- CuGeAsSe (space group Pca2_1): r²SCAN+rVV10 net magnetic moment 0.00 μB per atom
- ScIn(PO4)2 (space group I-4m2): DFT-HSE06 net magnetic moment 0.00 μB per atom
- Ni5AsTe2 (space group I4/mmm): r²SCAN+rVV10 net magnetic moment 0.00 μB per atom
- monocalcium gallate (space group Fd-3m): DFT-HSE06 net magnetic moment 0.00 μB per atom
- Pr2NBr2Cl (space group Ibam): r²SCAN+rVV10 (remark: 4f moments left out) net magnetic moment 0.00 μB per atom
- In5Bi2Te (space group I4/mcm): r²SCAN+rVV10 net magnetic moment 0.00 μB per atom
- Ba5Si8O21 (space group C2/c): r²SCAN+rVV10 net magnetic moment 0.00 μB per atom
- WNiP (space group P-62m): DFT-r2SCAN net magnetic moment 0.00 μB per atom
- Tl2Cu2SnTe4 (space group Ibam): DFT-r2SCAN net magnetic moment 0.00 μB per atom
- Zr3Pd4 (space group R-3): DFT-r2SCAN net magnetic moment 0.00 μB per atom
- PbNi7Ta16O48 (space group P-1): r²SCAN+U (remark: the magnetic order is undecided) net magnetic moment 0.03 μB per atom
- ZrVTc (space group Imma): DFT-r2SCAN net magnetic moment 0.00 μB per atom
- yttrium(II) oxide (space group R-3m): DFT-r2SCAN net magnetic moment 0.00 μB per atom
- NaAlP2S6 (space group Fdd2): r²SCAN+rVV10 net magnetic moment 0.00 μB per atom
- Bi3SbTe6 (space group P21/m): HSE06+D3 net magnetic moment 0.00 μB per atom
- Y3GaN2 (space group P6_3/mmc): DFT-HSE06 net magnetic moment 0.00 μB per atom
- K2MoS4 (space group Pnma): DFT-r2SCAN net magnetic moment 0.00 μB per atom
- La2Cu2Sn (space group P4/mbm): DFT-r2SCAN net magnetic moment 0.00 μB per atom
- Mo2Cr (space group Cmcm): DFT-r2SCAN net magnetic moment 0.00 μB per atom
- rock-salt cadmium(II) telluride: r²SCAN+rVV10 net magnetic moment 0.00 μB per atom
- Ti7NbS24 (space group Cm): r²SCAN+rVV10 (remark: the magnetic order is undecided) net magnetic moment 0.02 μB per atom
- BaO3 (space group Aea2): DFT-r2SCAN net magnetic moment 0.00 μB per atom
- La2FeCrO6 (space group P2_1/c): r²SCAN+U net magnetic moment 0.20 μB per atom
- clinopyroxene manganese metagermanate: r²SCAN+U net magnetic moment 0.00 μB per atom